{"formula": "C15b MgLaNi4", "xc": "DFT (PBEsol)", "N(E) within ~0.2 eV of EF [states/eV per atom]": 0.985, "direction-averaged Drude plasma frequency [eV]": 3.350, "orientationally averaged ρλ figure of merit [10⁻¹⁶ Ω m²]": 11.37}
{"formula": "rhombohedral GaAl6Sb7", "sg": "R3m, No. 160", "xc": "PET-OMat-S (machine-learned potential)", "remark": "without LO-TO splitting", "highest phonon wavenumber at q = 0 (without LO–TO splitting) [cm^-1]": 319}
{"formula": "orthorhombic CsAuZnTe2", "sg": "Cmme, No. 67", "xc": "DFT (PBEsol)", "harmonic mean of the directional hole effective masses [m_0]": 0.489, "Voigt–Reuss–Hill shear modulus [GPa]": 4.93, "VRH-averaged elastic modulus E [GPa]": 13.60, "Voigt-Reuss-Hill Poisson ratio ν_VRH": 0.381, "isotropic aggregate VP [km s⁻¹]": 1.988}
{"formula": "tetragonal CaMgAsBr", "sg": "P4/nmm, No. 129", "xc": "HSE06 hybrid DFT", "theoretical Eg (direct) [eV]": 2.314}